When Au2 Ga2 Sr1 [P4/nmm] is calculated with r2SCAN, with independent particles, the film's extinction coefficient k at 193 nm is 1.81 and the film's refractive index n at 193 nm is 1.31.
We ran r2SCAN, with independent particles on Ba2 Gd1 O6 W1 [Fm3̄m] and found that its film's extinction coefficient k at 193 nm is 0.60, its film's refractive index n at 193 nm is 2.22 and its thickness for an optical density of 3 at 193 nm is 174 nm.
We ran r2SCAN+rVV10, with independent particles on Ga1 In2 Sn1 [P4/mmm] and found that its film's extinction coefficient k at 193 nm is 1.95 and its film's refractive index n at 193 nm is 0.15.
We ran r2SCAN, with independent particles on Ba2NbO4 [I4/mmm] and found that its film's extinction coefficient k at 193 nm is 0.77 and its film's refractive index n at 193 nm is 2.02.
We ran r2SCAN+rVV10, with independent particles on Au2 Pt7 [P3̄1m] and found that its film's extinction coefficient k at 193 nm is 1.20 and its film's refractive index n at 193 nm is 1.62.
When As1 Te3 Zr3 [R3m] is calculated with r2SCAN+rVV10, with independent particles, the film's extinction coefficient k at 193 nm is 1.87, the film's refractive index n at 193 nm is 1.79 and the thickness for an optical density of 3 at 193 nm is 57 nm.
We ran r2SCAN with the gap of HSE06, with independent particles on K2 O7 Te3 [P1̄] and found that its film's extinction coefficient k at 193 nm is 0.93 and its film's refractive index n at 193 nm is 2.08.
When Au1 Nb2 Ta1 [Cmmm] is calculated with r2SCAN, with independent particles, the film's extinction coefficient k at 193 nm is 2.67, the film's refractive index n at 193 nm is 1.28 and the thickness for an optical density of 3 at 193 nm is 41 nm.
We ran r2SCAN, with independent particles on Ca7 N2 Sn3 [Cmmm] and found that its film's extinction coefficient k at 193 nm is 1.58, its film's refractive index n at 193 nm is 0.94 and its thickness for an optical density of 3 at 193 nm is 72 nm.
We ran r2SCAN+rVV10, with independent particles on Ir3 Ni1 [I4/mmm] and found that its film's extinction coefficient k at 193 nm is 1.99 and its film's refractive index n at 193 nm is 0.96.
When Hg2 S1 Se1 [I4̄2d] is calculated with r2SCAN, with independent particles, the film's extinction coefficient k at 193 nm is 1.23 and the film's refractive index n at 193 nm is 1.88.
When Mg1 O1 Sc2 [R3̄m] is calculated with r2SCAN+rVV10, with independent particles, the film's extinction coefficient k at 193 nm is 1.39, the film's refractive index n at 193 nm is 0.68 and the thickness for an optical density of 3 at 193 nm is 83 nm.
We ran r2SCAN, with independent particles on As1 C1 Ti2 [P6₃/mmc] and found that its film's extinction coefficient k at 193 nm is 2.18, its film's refractive index n at 193 nm is 1.65 and its thickness for an optical density of 3 at 193 nm is 49 nm.
When Co1 Th1 Y2 [Pnma] is calculated with r2SCAN, with independent particles, the film's extinction coefficient k at 193 nm is 1.85 and the film's refractive index n at 193 nm is 0.97.
We ran r2SCAN with the gap of HSE06, with independent particles on SrGaTaO5 [C2/c] and found that its film's extinction coefficient k at 193 nm is 0.80 and its film's refractive index n at 193 nm is 2.92.
We ran r2SCAN+rVV10, with independent particles on Ga4 Ge1 Te3 [Pm3̄m] and found that its film's extinction coefficient k at 193 nm is 2.20 and its film's refractive index n at 193 nm is 1.15.
When B2 CoAl [Pm3̄m] is calculated with r2SCAN+rVV10, with independent particles, the film's extinction coefficient k at 193 nm is 1.95 and the film's refractive index n at 193 nm is 2.46.
We ran r2SCAN, with independent particles on Au1 Bi1 Tl3 [P4₂/mnm] and found that its film's extinction coefficient k at 193 nm is 1.68, its film's refractive index n at 193 nm is 0.75 and its thickness for an optical density of 3 at 193 nm is 69 nm.
When La3Mg4Si4 [Immm] is calculated with r2SCAN, with independent particles, the film's extinction coefficient k at 193 nm is 2.15, the film's refractive index n at 193 nm is 1.08 and the thickness for an optical density of 3 at 193 nm is 52 nm.
When Mg2 Pt1 Si1 [P6₃/mmc] is calculated with r2SCAN, with independent particles, the film's extinction coefficient k at 193 nm is 1.79, the film's refractive index n at 193 nm is 1.33 and the thickness for an optical density of 3 at 193 nm is 62 nm.
We ran r2SCAN, with independent particles on Mo₆Fe₇ mu phase and found that its film's extinction coefficient k at 193 nm is 2.58 and its film's refractive index n at 193 nm is 0.89.
We ran r2SCAN with the gap of HSE06, with independent particles on Ba1 O10 Sc2 Si3 [P2₁/m] and found that its film's extinction coefficient k at 193 nm is 0.00 and its film's refractive index n at 193 nm is 2.07.
We ran r2SCAN, with independent particles on Fe1 V1 [Fd3̄m] and found that its film's extinction coefficient k at 193 nm is 2.16 and its film's refractive index n at 193 nm is 0.90.
When H2 Rh2 Zn1 [I4/mmm] is calculated with r2SCAN, with independent particles, the film's extinction coefficient k at 193 nm is 1.28, the film's refractive index n at 193 nm is 2.38 and the thickness for an optical density of 3 at 193 nm is 81 nm.